formula	space group	system	theory	result	lab value
GeN8Si5	No. 6	uniaxial strain ε = -1.2% along [010]	DFT (LDA)	computed band gap 4.02 eV	-
Ge3O4Sn	No. 6	-	rev-vdW-DF2	hole mass (harmonic mean over directions) 0.588 m_e	-
MoSe2Te2W	No. 156	at 1.5 gigapascals	PBE+D3(BJ)	change in volume -2.651 %	-
InGaAlSb3	Cm	-	DFT (PBE)	mean electron mass 0.03 electron masses	-
SiO2	C2/c	-4.5% uniaxial strain along [010], other dimensions held	DFT (PBEsol)	lowest optical phonon at the zone centre (negative if imaginary) 74.93 cm⁻¹; mean electronic relative permittivity 2.292; long-wavelength refractive index (mean over directions) 1.514	unstrained SiO2 (amorphous): electronic permittivity = 2.15 (high-frequency dielectric constant); unstrained SiO2 (quartz, P3121): refractive index = 1.544 (optical frequencies)
InLi2Ni	No. 216	(111) biaxial strain, ε = +2.4%	DFT (PBEsol)	computed band gap 0.00 eV	-
BiNaO6Sn2	No. 99	-	hybrid DFT (HSE06)	computed smallest direct gap 3.307 eV	-
CdHgTe2	No. 123	-	PBEsol+D3(BJ)	density of states within about 0.2 eV of the Fermi level 0.482 states/eV per atom; mean Fermi velocity 6.969 10⁵ m/s	-
Cu3NiTi2W2	No. 107	-	vdW-DF	density of states within about 0.2 eV of the Fermi level 1.133 states/eV per atom	-
BInN4Sc2	No. 8	-	MACE-MPA-0 (machine-learned potential)	lowest optical phonon at the zone centre (negative if imaginary) -501.5 cm⁻¹	-
Cd2SSe	No. 160	(0001) biaxial strain, ε = +1.5%	vdW-DF	hole mass (harmonic mean over directions) 0.241 m_e; energy relative to the unstrained cell 3.085 meV/atom; mean in-plane stress, positive in tension 1.096 GPa	-
C2Ge2Si3Zr	No. 35	-	DFT (r2SCAN)	volume 16.2 Å³ per atom	-